{"compound": "Sc2CoNiAl4", "space_group": "Amm2, #38", "method": "r2SCAN", "DOS at E_F [per eV per atom]": 0.59}
{"compound": "CaPtCuSi2", "space_group": "I-4m2, #119", "method": "r2SCAN", "reflectivity for light of wavelength 450 nm [%]": 36, "reflectivity for light of wavelength 550 nm [%]": 44, "reflectivity for light of wavelength 633 nm [%]": 59, "reflectivity for light of wavelength 650 nm [%]": 58}
{"compound": "BaYBSe4", "space_group": "P21/m", "method": "r²SCAN+rVV10", "V_zz(B) [×10²¹ V/m²]": -0.29, "B-site field-gradient asymmetry parameter": 0.75, "abs(C_Q) for B [MHz]": 0.281, "highest nuclear quadrupole resonance frequency of boron [MHz]": 0.153}
{"compound": "LaPdBi2", "space_group": "P4/nmm, #129", "method": "r²SCAN+rVV10", "CIE 1976 lightness": 74, "color coordinate a*": 1, "CIE b*": 2, "C* value in CIELAB color space": 2}
{"compound": "RuOF", "space_group": "P2_1/c, #14", "system": "99Ru Mössbauer parameters", "method": "r2SCAN", "Ru Mössbauer isomer shift with respect to ruthenium metal [mm/s]": -0.65, "Ru quadrupole coupling constant [mm/s]": -0.77, "V_zz(Ru) [×10²¹ V/m²]": -9.88, "Ru-site field-gradient asymmetry parameter": 0.29}
{"compound": "YUSi2O8", "space_group": "I-4m2, #119", "method": "r²SCAN+U", "4d-projected electron count per Y site in the occupied bands": 1.1, "mean energy of the filled yttrium 4d states measured from the valence band edge [eV]": -3.50, "6d-projected electron count per U site in the occupied bands": 1.5, "mean energy of the filled uranium 6d states measured from the valence band edge [eV]": -4.21, "5f-projected electron count per U site in the occupied bands": 2.3, "mean energy of the filled uranium 5f states measured from the valence band edge [eV]": -1.75}
{"compound": "Nb6PtSb", "space_group": "Pm-3, #200", "method": "r2SCAN", "plasma frequency ω_p [eV]": 2.81, "root mean square (RMS) electron velocity on the Fermi surface [×10⁵ m/s]": 1.96, "ρ_0 × λ [×10⁻¹⁶ Ω m²]": 14.0, "current spin polarization [%]": -7}
{"compound": "GdCuGe", "space_group": "P6_3/mmc, #194", "method": "r2SCAN", "incompressibility [GPa]": 94}
{"compound": "ReIr2", "space_group": "Cmcm", "method": "r2SCAN", "ε″ (interband, 0.5 eV)": 56, "ε″ (interband, 0.75 eV)": 42, "ε″ (interband, 1 eV)": 43, "ε″ (interband, 1.25 eV)": 48, "ε″ (interband, 1.5 eV)": 52, "ε″ (interband, 2 eV)": 35}
{"compound": "Y4Ni3Cu", "space_group": "Pmm2, #25", "method": "r2SCAN", "CIE 1976 lightness": 80, "color coordinate a*": -1, "CIE b*": 3, "C* value in CIELAB color space": 3}
{"compound": "TlPdNpTe3", "space_group": "P2_1/m, #11", "method": "r²SCAN+rVV10", "average Bader volume of Tl [Å³]": 31.0, "average Bader volume of Pd [Å³]": 20.5, "average Bader volume of Np [Å³]": 22.4, "average Bader volume of Te [Å³]": 38.4}
{"compound": "C12H14Cl2N2O8", "space_group": "P-1, #2", "method": "r²SCAN+rVV10", "stiffness coefficient c44 [GPa]": 4.3, "stiffness coefficient c55 [GPa]": 11.0, "stiffness coefficient c66 [GPa]": 7.3, "stiffness coefficient c14 [GPa]": -1.1, "stiffness coefficient c15 [GPa]": -0.6, "stiffness coefficient c16 [GPa]": -2.7}